Relaxed structures from a DFT study of HfCp(NMe2)3 adsorbed on bare monoclinic HfO2(001)

They can include metastable forms and reference structures, such as a clean host or a free molecule. Learned potentials proposed many of the starting structures, and made any amorphous part.

A slab (C11H23Hf33N3O64), relaxed in r2SCAN+rVV10 with the first 24 atoms held:
134
Lattice="10.179 0 0 0 10.3684 0 0 0 34" pbc="T T F"
O 4.043 3.686 5
O 9.132 3.686 5
O 4.043 8.87 5
O 9.132 8.87 5
O 1.29 1.035 5.263
O 6.38 1.035 5.263
O 1.29 6.219 5.263
O 6.38 6.219 5.263
Hf 2.806 4.949 5.895
Hf 7.896 4.949 5.895
Hf 2.806 10.133 5.895
Hf 7.896 10.133 5.895
Hf 0.106 2.399 6.099
Hf 5.196 2.399 6.099
Hf 0.106 7.583 6.099
Hf 5.196 7.583 6.099
O 1.55 3.67 6.667
O 6.64 3.67 6.667
O 1.55 8.854 6.667
O 6.64 8.854 6.667
O 3.633 1.3 6.998
O 8.723 1.3 6.998
O 3.633 6.484 6.998
O 8.723 6.484 6.998
O 3.925 3.969 7.582
O 9.017 3.959 7.603
O 3.924 9.142 7.589
O 9.017 9.16 7.588
O 0.873 1.601 7.984
O 5.963 1.597 7.97
O 0.874 6.777 7.999
O 5.961 6.789 7.995
Hf 2.47 2.807 8.468
Hf 7.559 2.795 8.475
Hf 2.46 8.006 8.478
Hf 7.557 7.998 8.464
Hf 4.76 0.224 8.805
Hf 9.819 0.254 8.816
Hf 4.745 5.417 8.814
Hf 9.843 5.405 8.831
O 1.211 4.135 9.339
O 6.352 4.205 9.267
O 6.316 9.331 9.306
O 1.218 9.378 9.295
O 3.214 1.306 9.706
O 8.252 1.27 9.682
O 3.181 6.487 9.726
O 8.275 6.49 9.735
O 3.611 3.864 10.155
O 8.725 3.856 10.239
O 3.552 9.011 10.203
O 8.667 9.028 10.185
O 5.594 1.006 10.588
O 0.49 1.077 10.665
O 0.431 6.174 10.672
O 5.507 6.155 10.695
Hf 2.08 4.985 11.115
Hf 7.151 4.968 11.091
Hf 2.036 10.132 11.097
Hf 7.158 10.168 11.098
Hf 4.407 2.413 11.407
Hf 4.246 7.509 11.517
Hf 9.353 7.548 11.463
Hf 9.575 2.503 11.565
O 6.104 3.472 11.85
O 0.727 8.819 11.93
O 5.764 8.886 11.969
O 0.961 3.687 12.155
O 2.92 1.25 12.301
O 8.09 1.285 12.298
O 2.678 6.47 12.341
O 7.782 6.493 12.355
O 3.489 3.81 12.825
O 8.174 9.116 12.846
O 3.094 9.054 12.871
O 8.383 3.952 13.005
O 5.354 1.464 13.183
O 0.007 6.698 13.315
O 0.266 1.632 13.416
O 5.036 6.736 13.393
Hf 6.85 2.687 13.732
Hf 2.041 2.632 13.8
Hf 1.54 7.944 13.767
Hf 6.534 8.032 13.757
Hf 4.142 0.108 13.909
Hf 9.161 0.207 13.952
Hf 8.802 5.645 14.169
Hf 4.005 5.199 14.351
O 5.786 4.126 14.555
O 0.384 9.296 14.663
O 5.477 9.321 14.794
O 2.955 1.24 14.932
O 7.87 1.327 14.901
H 10.008 3.315 14.908
O 2.527 6.716 14.993
O 7.698 6.99 14.98
O 2.236 4.147 15.098
H 8.56 3.302 15.903
C 9.608 3.636 15.872
N 9.72 5.093 16.07
H 6.064 6.165 16.23
H 4.735 7.34 16.34
N 4.159 5.303 16.56
H 2.3 8.909 16.557
H 2.367 2.449 16.698
H 10.123 3.077 16.657
C 5.123 6.398 16.734
Hf 1.903 5.602 16.785
H 4.22 3.213 16.886
H 7.758 4.993 16.897
H 10.003 8.024 16.935
H 5.77 4.022 17.041
C 4.7 4.121 17.242
C 8.755 5.362 17.165
C 1.997 8.2 17.312
H 8.662 6.424 17.365
C 0.687 7.723 17.511
C 2.019 2.554 17.716
H 5.369 6.548 17.793
H 1.16 1.876 17.853
N 1.67 3.928 18.059
H 9.057 4.827 18.072
H 4.547 4.194 18.326
C 2.835 7.599 18.264
H 2.807 2.168 18.381
H 3.888 7.781 18.384
C 0.717 6.849 18.628
H 10.046 6.372 19.078
C 2.048 6.763 19.081
C 1.196 3.842 19.436
H 0.392 3.095 19.517
H 0.81 4.776 19.824
H 2.411 6.179 19.912
H 1.998 3.5 20.11

A slab (C11H23Hf33N3O64), relaxed in r2SCAN+rVV10 with the first 24 atoms held:
134
Lattice="10.179 0 0 0 10.3684 0 0 0 34" pbc="T T F"
O 4.043 3.686 5
O 9.132 3.686 5
O 4.043 8.87 5
O 9.132 8.87 5
O 1.29 1.035 5.263
O 6.38 1.035 5.263
O 1.29 6.219 5.263
O 6.38 6.219 5.263
Hf 2.806 4.949 5.895
Hf 7.896 4.949 5.895
Hf 2.806 10.133 5.895
Hf 7.896 10.133 5.895
Hf 0.106 2.399 6.099
Hf 5.196 2.399 6.099
Hf 0.106 7.583 6.099
Hf 5.196 7.583 6.099
O 1.55 3.67 6.667
O 6.64 3.67 6.667
O 1.55 8.854 6.667
O 6.64 8.854 6.667
O 3.633 1.3 6.998
O 8.723 1.3 6.998
O 3.633 6.484 6.998
O 8.723 6.484 6.998
O 3.913 3.961 7.62
O 9.015 3.972 7.589
O 3.923 9.146 7.584
O 9.015 9.144 7.587
O 0.88 1.602 7.968
O 5.976 1.583 7.974
O 0.881 6.781 7.974
O 5.974 6.754 7.984
Hf 2.44 2.83 8.502
Hf 7.554 2.809 8.462
Hf 2.455 8.008 8.481
Hf 7.562 7.983 8.464
Hf 4.744 0.234 8.794
Hf 9.834 0.243 8.806
Hf 4.745 5.415 8.831
Hf 9.836 5.43 8.816
O 1.23 4.2 9.333
O 6.298 9.33 9.3
O 1.214 9.351 9.32
O 6.262 4.096 9.363
O 3.211 1.299 9.687
O 8.286 1.328 9.696
O 3.202 6.493 9.738
O 8.291 6.502 9.71
O 8.658 3.885 10.173
O 3.588 9.034 10.174
O 8.666 9.045 10.195
O 3.567 3.861 10.284
O 0.482 1.078 10.569
O 5.549 6.188 10.65
O 0.508 6.279 10.614
O 5.547 1.011 10.666
Hf 7.094 4.903 11.134
Hf 7.083 10.074 11.1
Hf 2.091 10.242 11.095
Hf 2.065 5.051 11.165
Hf 9.44 2.412 11.416
Hf 4.312 2.36 11.527
Hf 4.301 7.572 11.47
Hf 9.449 7.589 11.47
O 0.774 3.748 11.976
O 5.901 8.729 12.005
O 0.727 8.991 12.03
O 2.65 1.527 12.186
O 5.769 3.712 12.197
O 7.952 1.183 12.267
O 7.999 6.351 12.28
O 2.737 6.646 12.372
O 8.249 3.761 12.813
O 3.16 9.333 12.775
O 8.253 8.969 12.869
O 3.213 3.959 13.062
O 0.141 1.538 13.176
O 5.289 6.537 13.246
O 0.19 6.745 13.305
O 5.204 1.338 13.393
Hf 1.683 8.143 13.735
Hf 6.897 2.368 13.772
Hf 1.615 2.764 13.764
Hf 6.788 7.775 13.782
Hf 9.233 0.074 13.889
Hf 9.15 5.299 13.913
Hf 4.719 4.865 14.06
Hf 3.974 0.008 14.469
H 2.22 5.915 14.546
O 0.292 4.018 14.682
O 0.374 9.286 14.726
O 2.675 1.485 14.847
O 7.967 1.152 14.926
O 6.121 3.817 14.888
O 7.875 6.469 14.87
O 5.635 8.933 14.883
O 3.071 8.535 15.19
C 2.432 5.769 15.616
H 1.915 4.841 15.864
N 3.881 5.668 15.865
H 1.958 6.557 16.204
H 5.17 1.932 16.278
H 6.311 0.565 16.366
H 7.709 8.454 16.596
N 4.272 0.052 16.69
H 3.606 3.726 16.71
H 1.351 8.777 16.664
C 5.401 0.984 16.79
Hf 4.444 8.178 16.765
H 6.753 5.982 16.861
C 4.032 4.703 16.979
H 2.224 0.156 17.22
H 5.08 4.551 17.223
H 3.087 1.674 17.349
C 6.985 8.134 17.328
C 3.174 0.596 17.503
C 6.473 6.827 17.471
C 1.407 8.312 17.64
H 0.713 7.455 17.655
H 5.599 1.262 17.832
H 3.492 5.052 17.865
N 2.762 7.895 17.999
C 6.407 8.944 18.322
H 1.014 9.023 18.382
H 6.611 9.987 18.486
H 3.355 0.403 18.568
C 5.594 6.833 18.579
H 5.083 5.974 18.974
C 5.546 8.143 19.098
H 1.839 6.564 19.348
C 2.617 7.343 19.341
H 3.523 6.901 19.733
H 4.962 8.484 19.937
H 2.281 8.115 20.05
